crystal, symmetry, theory, result
K2Cu2PuSe4, C2/m, r²SCAN+rVV10, closest Cu–Se contact distance 2.44 Å; closest Pu–Se contact distance 2.83 Å; closest K–Se contact distance 3.27 Å
Y2Cu2Sn, No. 65, r²SCAN, shortest Cu–Cu bond length 2.50 Å; closest Cu–Sn contact distance 2.76 Å; closest Y–Cu contact distance 2.90 Å
Y8RhGa2, No. 12, r²SCAN, closest Y–Rh contact distance 2.90 Å; closest Y–Ga contact distance 2.97 Å
AgGaO2, I-42d, r²SCAN, closest Ga–O contact distance 1.84 Å; closest Ag–O contact distance 2.38 Å
Y3ScZn2, No. 123, r²SCAN, closest Y–Zn contact distance 3.08 Å; closest Y–Sc contact distance 3.46 Å
La8Ga2Si, No. 12, r²SCAN, closest La–Si contact distance 3.09 Å; closest La–Ga contact distance 3.21 Å
C6H8O3, No. 14, r²SCAN+rVV10, closest H–O contact distance 1.00 Å; closest C–H contact distance 1.09 Å; closest C–O contact distance 1.22 Å
NiGePoO, No. 129, r²SCAN+rVV10, closest Ge–O contact distance 1.83 Å; shortest Ni–Ni bond length 2.42 Å; closest Ni–Po contact distance 2.62 Å